First-principles data

CoCrF5 [Cmcm]
functional: DFT (r2SCAN)
magnetic moment: 0.9 μB per atom